Formula	Symmetry	Theory	Remark	Result
Ge7SiO16	Fmmm, no. 69	r2SCAN	-	hole self-trapping energy 0.26 eV; self-trapped hole (STH) level above E_v 1.16 eV
K2Ba2O6	C2/m, no. 12	r2SCAN	-	hole self-trapping energy 0.95 eV; self-trapped hole (STH) level above E_v 2.22 eV
HgAl2O4	Fd-3m	r2SCAN	-	hole self-trapping energy 0.14 eV; self-trapped hole (STH) level above E_v 0.81 eV
K5InC3N6	P1, no. 1	r²SCAN+rVV10	-	hole self-trapping energy 0.75 eV; self-trapped hole (STH) level above E_v 1.79 eV
KOH	P21/c, no. 14	r2SCAN	-	hole self-trapping energy 1.12 eV; self-trapped hole (STH) level above E_v 3.24 eV
La2BeO4	Pnma	r2SCAN	-	hole self-trapping energy 0.63 eV; self-trapped hole (STH) level above E_v 1.71 eV
SnCd2SiP4	I-4, no. 82	r2SCAN	no self-trapped carrier was found	hole self-trapping energy 0.00 eV